{"compound": "Ni3Cu5In4 (10-10) surface", "space_group": "P-3m1, no. 164", "system": "11.1 Å thick film", "method": "HSE06 hybrid DFT", "remark": "doubtful: it includes the strain energy of another functional's geometry", "surface energy [J/m^2]": 1.3}
{"compound": "TiMoSi (10-10) surface", "space_group": "P-62m, no. 189", "system": "5.9 Å thick film", "method": "HSE12s", "remark": "doubtful: it includes the strain energy of another functional's geometry", "surface energy [J/m^2]": 2.7}
{"compound": "SrPtZn", "space_group": "P4/nmm", "system": "(100) surface, 10.8 Å film", "method": "HSE06 hybrid DFT", "electron work function [eV]": 2.9}
{"compound": "Cs2SnHg2Te4", "space_group": "C2/m", "method": "r2SCAN meta-GGA", "hole conductivity effective mass (directional harmonic mean) [m₀]": 0.817}
{"compound": "Mg2Ni3In", "space_group": "P63/mmc", "method": "DFT (PBEsol)", "compression modulus [GPa]": 113}
{"compound": "Ti2MoGa2", "space_group": "P4/mbm, no. 127", "system": "point defect Ge_{Ga}, 1 out of 12", "method": "DFT (PBEsol)", "density of states within about 0.4 eV of the Fermi energy [states/eV per atom]": 0.645}
{"compound": "Ir2CoAl4 (0001) surface", "space_group": "R-3m, no. 166", "system": "6.6 Å thick film", "method": "r2SCAN meta-GGA", "average nearest-neighbor distance [angstrom]": 2.469, "vertical distance between the film's topmost and bottommost nuclei [angstrom]": 4.866, "separation of the closest pair of atoms [angstrom]": 2.433}
{"compound": "Rb2CaZn2S4", "space_group": "C2/m, no. 12", "method": "r2SCAN meta-GGA", "a-axis length [angstrom]": 15.34, "cell length b [angstrom]": 3.997, "c-axis length [angstrom]": 7.809}
{"compound": "La4NiGa3", "space_group": "Pmm2", "system": "neutral La vacancy (17-fold site), 32-atom cell", "method": "PBEsol+DMFT", "largest paramagnetic-state d-shell local moment at long times [μB]": 0.056, "largest instantaneous d-shell magnetic moment [μB]": 1.014}
{"compound": "HfMoSb", "space_group": "I4/mmm, no. 139", "system": "neutral point defect Mo_{Sb}, 30-atom supercell", "method": "r2SCAN meta-GGA", "density of states within about 0.4 eV of the Fermi energy [states/eV per atom]": 0.392}
{"compound": "RbAlPH", "space_group": "P63mc", "system": "Si substituting for P, 1 in 18", "method": "r²SCAN+rVV10", "M_tot per cell [μB]": 1, "largest local magnetic moment (spin contribution) [μB]": 0.335}
{"compound": "Nb7Mo5", "space_group": "Cmmm", "system": "neutral N interstitial, 24-atom cell", "method": "r2SCAN meta-GGA", "density of states within about 0.4 eV of the Fermi energy [states/eV per atom]": 0.643}